{"compound": "ordered CuCl0.5Br0.5", "space_group": "Pmc21", "method": "SevenNet-0 (machine-learned potential)", "lowest optical phonon at the zone centre (negative if imaginary) [cm⁻¹]": 37.28}